| Crystal | Space group | Case | Method | Remark | Result |
|---|---|---|---|---|---|
| 6-atom Nb cluster on single-layer hexagonal BN | - | lowest-lying isomer found, unreacted with the support | r2SCAN+rVV10 | this method missed its lab check | island binding energy per atom with respect to well-separated adatoms (> 0 if bound) 3.07 eV; E_detach (one atom to an isolated adatom) 3.86 eV; energy per metal atom referenced to the bulk phase of the metal 2.77 eV; E_bind per atom, free-atom reference (positive = stable) 3.99 eV; fragmentation energy, N → 4 + 2 atoms, both fragments adsorbed 4.69 eV; fragmentation energy, N → 3 + 3 atoms, both fragments adsorbed 3.25 eV |
| gas-phase dissociation MoCl2(NCMe)2 → MoCl2(NCMe) + MeCN | - | NCMe: acetonitrile | PBE0-D3(BJ)//ωB97X-D3(BJ) | not checked against measurements | bond cleavage energy at 0 K 0.67 eV |
| polar orthorhombic (Pca21) Hf0.5Zr0.5O2 with La on 12.5% of the cation sites and compensating vacancies on 3.12% of the O sites | - | stress-free, one quasi-random Hf14Zr14La4O62 cell, uniform polarization reversal with oxygen crossing the cation planes, through Pbcm | r2SCAN+rVV10 | not checked against measurements; includes an atom's hop to another site | ΔEsw (switching barrier) 173.0 meV per formula unit; ΔE between final and initial polarization states, E_final − E_initial, with dopants kept on their original sites 54.0 meV per formula unit; ferroelectric polarization Ps along c, half of the total reversal 2P_s 72.8 μC cm⁻² |
| amorphous InGaZnO_x (In/Ga/Zn molar ratio 2/1/1) | - | In atom (bonded to 5 O; 3.85 Å from the defect) at an O vacancy (charge 0; the missing O was bonded to 3 In and 1 Zn; nearest metals Zn at 1.7 Å, In at 2.1 Å, In at 2.1 Å, In at 2.6 Å and In at 3.5 Å) | DFT (r2SCAN) | such values missed their lab check, which had only other elements; a learned potential made the glass; the sign means little, as η is near 1 | ¹¹⁵In nuclear quadrupole coupling constant (C_Q) 169 MHz; EFG asymmetry parameter η 0.94 |
| fifth intermediate in the aqueous oxidation of the Ge-Si bond of Ge(OH)2F-SiH3 (a cluster model of SiGe) by HO2⁻ | - | 3 further explicit waters, etchant at 1 mol/L, multistep oxidation; at this point: with the bond broken and nothing in its place | ωB97M-V/SMD//B3LYP-D4 | - | net atomic charge of the germanium centre from intrinsic atomic orbitals 0.85 e; IAO partial charge of the leaving silicon atom 1.03 e |
| gas-phase dissociation GaMe(iPr) → Ga(iPr) + CH3 | - | - | ωB97M-V//ωB97X-D3(BJ) | not checked against measurements | bond cleavage energy at 0 K 1.43 eV |
| adsorbed Si atom on Si-terminated TiSi(110) (FeB structure) | - | most stable of the surface-atom displacements tried in the original surface cell | RPBE | not checked against measurements; uses lower magnetic states in which it wasn't relaxed; this form of the face wouldn't be stable in equilibrium | E_f^eff at 300 °C (relative to stoichiometric bulk) 0.42 eV |
| IrAl3 | No. 194 | vacancies created by randomly removing Ir atoms, Ir-site fraction 25%, overall site fraction 6.2/100 | DFT (PBEsol) | the perfect host distorts too; many defects may have changed form on relaxing | Fermi-level DOS per atom 0.24 states/(eV atom) |
| (010)-oriented monoclinic ZrO2 between two (001)-oriented TiN electrodes with O added at an areal density of 5.5 nm⁻² | - | added O atom (bonded to 1 Ti at 1.76 Å and 1 Zr at 2.00 Å with an angle of 135°; 1.8 Å into the monoclinic ZrO2(010) from the electrode's outer plane) at interstitial O (1.8 Å into the monoclinic ZrO2(010) from the electrode's outer plane) in a stack | r2SCAN ΔSCF | atoms' shifts narrowly missed their lab check; one small model of the interface; includes a wider rearrangement of the stack; the shift's zero is unsure by a few tenths of an eV | O 1s core-level shift relative to the mean binding energy 3 to 5.5 Å from the metal in defect-free monoclinic ZrO2(010) -1.17 eV |
| amorphous In-Zn oxide (In:Zn = 1:3) | - | O atom (bonded to 2 In and 2 Zn at 1.93 to 2.22 Å), defect-free, quenched sample 3 | HSE06 on r2SCAN geometries | such values missed their lab check; a learned potential made the glass; the sign means little, as η is near 1 | ¹⁷O NMR quadrupolar coupling parameter C_Q 2.60 MHz |
| clean Ge(001)-(2×1) | - | reaction Sn (adatom) + Ge (top layer) → Sn (top layer) + Ge (adatom) (an adatom's exchange into the top layer), periodic surface cell, 2.56 nm² | HSE06-D3(BJ)//r2SCAN+rVV10 | not checked against measurements | reaction energy (negative = exothermic) 0.22 eV; reaction energy to the product at the most stable site found 0.11 eV |
| the reaction MoO(OH)* → MoO* + OH* on Si-terminated tetragonal MoSi2(112) | - | - | rev-vdW-DF2 | this method puts whole depositions too far uphill | ΔE_rxn (species adsorbed separately) -0.29 eV |